DFT results

RbY(SeO3)2 (Pnma, #62) | DFT (r2SCAN) | incompressibility: 29 GPa
Ba2Cu2HfSe5 (C2/m, #12) | r2SCAN+rVV10 | incompressibility: 53 GPa
Au2InAlTe4 (I-4, #82) | r2SCAN+rVV10 | incompressibility: 55 GPa
La5Cu2Zn (I4/mcm, #140) | DFT (r2SCAN) | incompressibility: 39 GPa
Sr2GdCu2NbO8 (I4/mcm, #140) | DFT (r2SCAN) | incompressibility: 144 GPa
CeIr2P2 (P4/nmm) | DFT (r2SCAN) | incompressibility: 189 GPa
Sc4C2BiS (P-6m2, #187) | DFT (r2SCAN) | incompressibility: 110 GPa
NiAuIn (Imma, #74) | DFT (r2SCAN) | incompressibility: 114 GPa